In$_{2}$TaNbO$_{8}$ in P2 | HSE06@PBE | calculated E$_{gap}$: 5.27 eV
Zr3S2Se4 in R3 | LDA | calculated E$_{gap}$: 0.42 eV
Ta4CoSi in P4/mcc | HISS | calculated E$_{gap}$: 0.00 eV
Sn$_{2}$TiTe$_{2}$Se$_{4}$ in C2/m | HSE06 | calculated E$_{gap}$: 0.00 eV